compound & space group & functional & result \\
\hline
MoAmBa2O6 & C2/m, #12 & r2SCAN+U & states at the Fermi level per eV per atom of its element (Ba 5d) 0.002; states at the Fermi level per eV per atom of its element (Am 6d) 0.007; states at the Fermi level per eV per atom of its element (Am 5f) 0.23; states at the Fermi level per eV per atom of its element (Mo 4d) 0.029; states at the Fermi level per eV per atom of its element (O 2p) 0.009 \\
ZnPtRuNb & I-4m2, #119 & r2SCAN & resistivity times mean free path along worst axis 34.0 ×10⁻¹⁶ Ω m² \\
SnPdTe & Pca2_1, #29 & r2SCAN & volume 23.6 Å³/atom \\
Fe7Ti5 & P-3m1, #164 & r2SCAN & volume 13.6 Å³/atom \\
Zn3Au2Ni2 & C2/m, #12 & r2SCAN & electrons per atom (filled shells, Ni 3d) 9.0; band centre from the Fermi level (filled shells, Ni 3d) -1.36 eV; electrons per atom (filled shells, Au 5d) 9.8; band centre from the Fermi level (filled shells, Au 5d) -5.22 eV; electrons per atom (filled shells, Zn 3d) 10; band centre from the Fermi level (filled shells, Zn 3d) -7.65 eV \\
SrHAsO4·H2O & Pbca, #61 & r2SCAN shifted to the HSE06 gap & refractive index at 589 nm (along a) 1.65; refractive index at 589 nm (along b) 1.66; refractive index at 589 nm (along c) 1.66 \\
KDy(C2O4)(SO4)·H2O & P2_1/c, #14 & r2SCAN+rVV10 & hole mass (along a) 6.8 m_e \\
SiSeS & Ima2, #46 & r2SCAN + spin-orbit coupling & valence spin splitting 0.00 meV; conduction spin splitting 4 meV \\
Sc2OsGa & P4/mmm & r2SCAN & quadrupole coupling size (Ga) 1.79 MHz; highest NQR line (Ga) 0.895 MHz \\
Ga11AgBa & C2/m, #12 & r2SCAN & mean Bader basin volume (Ba) 26.5 Å³; mean Bader basin volume (Ag) 19.2 Å³; mean Bader basin volume (Ga) 19.3 Å³ \\
Ga8Fe4La & I4/mmm, #139 & r2SCAN & shear modulus 59.2 GPa; Young's modulus 148 GPa; Poisson ratio 0.25; density 7.63 g/cm³; hydrostatic bulk modulus 98.6 GPa; universal anisotropy index 0.16 \\
Bi4ZrHf & I422, #97 & r2SCAN+rVV10 & electrons per atom (filled shells, Bi 6p) 3.3; band centre from the Fermi level (filled shells, Bi 6p) -2.94 eV \\
K3TmP2O8 & P2_1/m, #11 & r2SCAN & distance to the next valence band 0.00 eV \\
RhCa2O4 & Pbam, #55 & r2SCAN & mean Bader basin volume (Ca) 11.4 Å³; mean Bader basin volume (Rh) 11.7 Å³; mean Bader basin volume (O) 12.8 Å³ \\
Al4Ga3CuBa2 & P-4m2, #115 & r2SCAN & mean Bader basin volume (Ba) 25.9 Å³; mean Bader basin volume (Cu) 22.1 Å³; mean Bader basin volume (Ga) 28.0 Å³; mean Bader basin volume (Al) 15.8 Å³ \\
VSnSrF6 & P-31c, #163 & r2SCAN+U shifted to the HSE06 gap & refractive index at 589 nm (across c) 1.71; refractive index at 589 nm (along c) 1.70 \\